Computed values

scheelite-type scandium orthovanadate, scandium-site zinc (Zn_{Sc}), 1 out of 10
functional: LDA
remark: doubtful
total magnetic moment per cell: 0.460 μ_B
max. atomic spin moment m_s: 0.021 μ_B

TiSnPtS4Se2 (space group Cm)
functional: rev-vdW-DF2
remark: doubtful
CBM effective mass: 1.18 m₀